{"compound": "Ba2IrNi", "space_group": "R3m", "method": "r²SCAN+D3(BJ)", "V/N [A^3/atom]": 33}
{"compound": "Cs4SiCN4", "space_group": "C2/m", "method": "r²SCAN", "remark": "doubtful", "directionally averaged hole effective mass (harmonic mean) [mₑ]": 3.051}
{"compound": "Ti3Mo5", "space_group": "Amm2", "method": "PET-OMat-S (machine-learned potential)", "arithmetic mean of the Voigt and Reuss shear moduli [GPa]": 39.27, "E_Hill [GPa]": 109.8, "ν_VRH": 0.399, "longitudinal sound speed in the polycrystalline material [km/s]": 5.356, "transverse wave speed c_T in a polycrystalline solid [km/s]": 2.199, "θ_D from the mean sound velocity [K]": 294.5}
{"compound": "tetragonal HfZrAu2", "space_group": "P4mm", "method": "r²SCAN", "lowest optical-branch frequency at the BZ center (negative for an imaginary mode) [cm^-1]": 91.43}
{"compound": "tetragonal Zn4Cu4As3P", "space_group": "I4mm", "method": "GGA-PBEsol", "lowest optical-branch frequency at the BZ center (negative for an imaginary mode) [cm^-1]": 30.15}
{"compound": "alpha-ThSi2-type LaGe2", "method": "r²SCAN", "remark": "without LO-TO splitting", "highest optical phonon frequency at Γ [cm^-1]": 201}
{"compound": "tetragonal Zr2InAl", "space_group": "P4/mmm", "system": "(100) plane strained biaxially by +1%", "method": "HISS", "remark": "without LO-TO splitting", "highest optical phonon frequency at Γ [cm^-1]": 300}
{"compound": "orthorhombic WNbS2Se2", "space_group": "Amm2", "method": "r²SCAN+D3(BJ)", "unit-cell parameter a [Å]": 12.56, "unit-cell edge length b [Å]": 3.316, "unit-cell parameter c [Å]": 5.742, "density ρ [g/cm3]": 6.925, "average nearest-neighbor distance ⟨d_NN⟩ [Å]": 2.499, "mean W–neighbor distance (6 nearest neighbors) [Å]": 2.531}
{"compound": "tetragonal LaBiO2Br2", "space_group": "P4mm", "system": "at the lattice parameters of LaBiO2Cl2", "method": "DD-r²SCANH", "calculated E_g (direct) [eV]": 3.796}
{"compound": "trigonal VNb2", "space_group": "P-3m1", "method": "r²SCAN", "product of resistivity and electron mean free path along the c direction [10⁻¹⁶ Ω m²]": 4.949}
{"compound": "monoclinic In2S2BrI", "space_group": "Cm", "method": "rVV10", "electron band mass [mₑ]": 0.19}
{"compound": "orthorhombic Cs2CdS2", "space_group": "Ibam", "system": "(010) plane strained biaxially by +0.8%", "method": "MACE-MPA-0 (machine-learned potential)", "strain energy [meV atom⁻¹]": 0.567, "avg. in-plane stress (+ = tension) [GPa]": 0.312}